DFT results

crystal & case & functional & remark & QCC C_Q for Zn-67 [MHz] \\
\hline
non-crystalline InGaZnO$_{4}$ formed by cooling at 3 kelvin per picosecond & Zn atom (bonded to 4 O; 2.77 Å from the defect) at an O vacancy (charge +2; the missing O was bonded to 1 In and 2 Ga; nearest metals Ga at 2.4 Å, Zn at 2.7 Å, Ga at 2.7 Å, In at 2.8 Å and Zn at 2.8 Å) & LAK on r2SCAN geometries & such values missed their lab check; a learned potential made the glass & 24.8 \\